Calculated properties

HSE12 predicts that Ga2 Ge1 O4 in Ama2 (-1% biaxial strain in the (010) plane) has a calculated minimum vertical band gap of 5.113 eV.
PBEsol gives Na1 Te2 Tl1 in P-4m2 a cell volume per atom of 39.1 Å³/atom.
MACE-MPA-0 (machine-learned potential) predicts that Cu2GeSSe2 in Cmc21 (-1.2% biaxial strain in the (010) plane) has a cell volume per atom of 20.8 Å³/atom.
PBEsol predicts that Ti6InSn in P-6m2 (on the lattice of Ti6InGe) has a phonon-limited basal-plane resistivity at 300 K of 126.2 micro-ohm cm, a 300 K lattice-scattering resistivity along c of 42.25 micro-ohm cm, an electron-phonon coupling strength λ of 0.382 and an electronic MFP λ_e (T = 300 K) of 3.086 nm.
PBEsol predicts that CuHg2GaSe4 in I-4 has a cell volume per atom of 24.9 Å³/atom.
PET-MAD-S 1.6 (machine-learned potential) predicts that Cu3 Si2 Y1 in Cmmm has an E_f of -0.43 eV/atom.
PET-OMat-S (machine-learned potential) predicts that YPdAs in Pnma has a bulk elastic modulus of 103 GPa.
rMS-RPBEl predicts that As1 Bi1 Cd1 in P3m1 has a N(E) within ~0.4 eV of E_F of 0.410 states/eV per atom.
DD-RSH-CAM+SOC predicts that tribarium silicate (Ba3SiO5) in I4/mcm has a calculated minimum vertical band gap of 6.574 eV.
mBEEF predicts that In2 Pt3 Sr1 in P6/mmm (on the lattice of SrPt3Al2) (remark: doubtful) has a N(E) within ~0.2 eV of E_F of 0.270 states/eV per atom.
HSE06 gives η-Ti3N2 a minimum optical phonon frequency ω_min at the Γ point (imaginary modes negative) of 163.0 cm⁻¹.
r2SCAN gives D022 VPd3 in I4/mmm (remark: without LO-TO splitting) a highest optical phonon frequency at Γ of 213 cm⁻¹.
HSE06+D3 gives As1 Ba1 I1 Zn1 in R-3m (remark: without LO-TO splitting) a highest optical phonon frequency at Γ of 211 cm⁻¹.
HSE06 gives Fe2 Pd1 Pt1 in P4/mmm a calculated VBM–CBM gap of 0.00 eV.
r2SCAN predicts that aluminum arsenate (AlAsO4) in P21 has an E_f of -2.15 eV/atom. As measured, AlAsO4 (P3121) has a formation enthalpy of -1431.1 kJ/mol (298.15 K).
MACE-MPA-0 (machine-learned potential) gives O6 Sb1 Te1 Tl1 in P312 (remark: without LO-TO splitting) a highest optical phonon frequency at Γ of 652 cm⁻¹.
HSE06 gives Au2 B1 in P63/mmc a minimum optical phonon frequency ω_min at the Γ point (imaginary modes negative) of 40.97 cm⁻¹.
r2SCAN gives F6 Sb1 Sc1 in R-3 an E_f of -3.27 eV/atom.
HSE06 predicts that CuAu-ordered CuInTe2 in P-4m2 has a calculated minimum vertical band gap of 0.813 eV. As measured, CuInTe2 (chalcopyrite, I-42d) has a band gap of 0.95 eV (298 K).
LDA gives ordered AlGeSe1.5S0.5 in Fmm2 a cell volume per atom of 21.4 Å³/atom.
PBEsol predicts that hexagonal zirconium monoxide (+0.8% uniaxial strain along [1-100]) (remark: without LO-TO splitting) has a highest optical phonon frequency at Γ of 528 cm⁻¹.
r2SCAN+rVV10 predicts that Ag1 B1 Se2 in I-42d has a CBM effective mass of 0.36 m₀.
PET-OMat-S (machine-learned potential) predicts that CuTaGe in I4/mmm has a G_Hill of 78.16 GPa, a Young's modulus E in the Hill approximation of 203.4 GPa, a c11 of 271.3 GPa, a c12 of 128.7 GPa, a c13 of 120.2 GPa and a c33 of 256.2 GPa.
PET-OMat-S (machine-learned potential) gives ordered Ga0.25In0.75As0.5P0.25Sb0.25 in Cm an E_f of -0.19 eV/atom.